{"formula": "ordered BiBr0.5I2.5", "case": "nanosheet", "xc": "GGA-PBEsol", "E_form [eV per atom]": -0.7}
{"formula": "monoclinic BiInSb6Te12", "sg": "Pm, #6", "xc": "rev-vdW-DF2", "E_form [eV per atom]": -0.2}
{"formula": "zinc-blende BP", "sg": "F-43m", "xc": "GGA-PBE", "E_form [eV per atom]": -0.4, "observed": "formation enthalpy -29 kcal/mol (cubic, 295 K, from violet phosphorus)"}
{"formula": "monoclinic ordered Au2As2.5P0.5", "sg": "Cm, #8", "xc": "GGA-PBEsol", "E_form [eV per atom]": 0.0}